Calculations on atomic P on the Mo(111) surface (1.9 P atoms/nm², most stable site) with rev-vdW-DF2 yield a height of the phosphorus atom over the uppermost atoms of the pristine surface of 0.80 Å, a shortest P–Mo distance of 2.46 Å and a q_Bader(P) of -0.85 e. Calculations on the transition state for diffusion of P into the Pd(111) surface (1.7 P atoms/nm², between its most stable site up to 2.15 Å deep and that 2.15 to 4.3 Å deep) with rev-vdW-DF2 yield a height of the phosphorus atom over the uppermost atoms of the pristine surface of -2.13 Å, a shortest P–Pd distance of 2.02 Å and a q_Bader(P) of 1.02 e. Calculations on the transition state for diffusion of P into the Mo/Si-terminated tetragonal MoSi2(110) surface (1.9 P atoms/nm², between its most stable site on the surface and that 2.15 to 4.3 Å deep) with rev-vdW-DF2 (remark: the saddle leads to a state with a displaced host atom) yield a height of the phosphorus atom over the uppermost atoms of the pristine surface of -3.24 Å, a shortest P–Si distance of 2.15 Å, a shortest P–Mo distance of 2.21 Å and a q_Bader(P) of -1.25 e.